DFT results

## Ti4Ru2NiAl9 (P4mm), +3% uniaxial strain along [001]
HISS results
calculated bandgap energy: 0.0 eV

## NbSiSe (P4/nmm), +1.6% biaxial strain in the (001) plane, other dimensions held
rSCAN results
calculated bandgap energy: 0.0 eV